Calculated properties

crystal; space group; system; functional; remark; surface energy [J m⁻²]; measured
CsCl-type ruthenium aluminide(110) surface; -; 8.5 Å thick; DFT-LDA; doubtful: it includes the strain energy of another functional's geometry; 2.64; -
CSi3(11-20) surface; P3m1; 8.5 Å thick; GGA-PBEsol; -; 0.83; -
epsilon-Ag3Sn; Pmmn; (100) surface, 12.2 Å film; PET-OMat-S (machine-learned potential); -; 0.54; -
HgCdSSe(11-20) surface; R3m; 8.5 Å thick; PBE+D3; -; 0.43; -
niningerite (magnesium sulphide); -; (001)-oriented surface, 7.8 Å thick; GGA-PBE; -; 0.42; -
Ag2SrSi2(100) surface; I4/mmm; 4.3 Å thick; GGA-PBEsol; doubtful: it includes the strain energy of another functional's geometry; 1.23; -
B1 lead(II) sulfide(001) surface; -; 11.8 Å thick; r²SCAN; -; 0.17; -
PbSiGe2; R3m; (11-20) surface, 8.3 Å film; GGA-PBEsol; -; 0.71; -
B2 ScAg; Pm-3m; (110) surface, 9.7 Å film; GGA-PBEsol; doubtful: it includes the strain energy of another functional's geometry; 1.30; -
hcp thallium metal(11-20) surface; -; 6.9 Å thick; GGA-PBEsol; -; 0.41; Tl (phase not stated): mean surface energy 0.56 J/m² (553 K)
GaCuPCl(11-20) surface; R3m; 5.8 Å thick; RPBE; doubtful: it includes the strain energy of another functional's geometry; 0.31; -
Ni4Pt2Fe(11-20) surface; R-3m; 5.3 Å thick; GGA-PBE; -; 1.95; -
AlIn4P5(11-20) surface; R3m; 6.1 Å thick; PET-MAD-S 1.6 (machine-learned potential); -; 0.80; -
Al; Fm-3m; (111) surface, 18.7 Å film; r²SCAN; -; 0.92; Al (fcc, Fm-3m): mean surface energy 1.1 J/m²
HgZn2SeTe2; P3m1; (11-20) surface, 6.4 Å film; PET-MAD-S 1.6 (machine-learned potential); -; 0.26; -
B1 sodium hydride(110) surface; -; 3.4 Å thick; PET-OMat-S (machine-learned potential); -; 0.40; -
Al3Ga2P4As(11-20) surface; R3m; 5.9 Å thick; GGA-PBE; -; 0.83; -
hexagonal nickel(II) selenide(10-10) surface; -; 6.3 Å thick; GGA-PBE; doubtful: it includes the strain energy of another functional's geometry; 0.30; -
GeSiO4(010) surface; P2_1/c; 6.6 Å thick; rigid-ion Morse (force field); -; 1.86; -
Na3I2Br; P-6m2; (11-20) surface, 6.5 Å film; GGA-PBEsol; -; 0.21; -
CaGeN2(110) surface; I-42d; 5.7 Å thick; PET-MAD-S 1.6 (machine-learned potential); -; 1.41; -
Al2Co(11-20) surface; P-3m1; 4.1 Å thick; DFT-LDA; doubtful: it includes the strain energy of another functional's geometry; 1.86; -
wurtzite zinc sulphide(10-10) surface; -; 6.6 Å thick; Stillinger-Weber (force field); -; 1.03; -
HfN (hafnium mononitride); P6_3/mmc; (10-10)-oriented surface, 5.4 Å thick; GGA-PBE; doubtful: it includes the strain energy of another functional's geometry; 2.08; -